1. Zr<sub>3</sub>SiC in Cmcm: r2SCAN meta-GGA modulus of elasticity in shear 98 GPa, E 243 GPa
2. Mg3FeAl3Ge2 in P-62m: r2SCAN meta-GGA modulus of elasticity in shear 44 GPa, E 111 GPa
3. NaGdCu2F8 in I422: r2SCAN+U modulus of elasticity in shear 32 GPa, E 84 GPa
4. CuMn<sub>2</sub>O<sub>6</sub> in P-31m: r2SCAN meta-GGA modulus of elasticity in shear 80 GPa, E 209 GPa
5. Ba<sub>7</sub>Ti<sub>2</sub>Nb<sub>4</sub>O<sub>21</sub> in R-3m: r2SCAN meta-GGA modulus of elasticity in shear 60 GPa, E 156 GPa
6. La<sub>3</sub>InTe<sub>6</sub> in Cmc2<sub>1</sub>: r2SCAN meta-GGA modulus of elasticity in shear 17 GPa, E 44 GPa
7. Sc<sub>2</sub>TiIr<sub>5</sub>B<sub>2</sub> in P4/mbm: r2SCAN+rVV10 modulus of elasticity in shear 139 GPa, E 354 GPa
8. BiZnO<sub>3</sub> in R3: r2SCAN+rVV10 modulus of elasticity in shear 38 GPa, E 104 GPa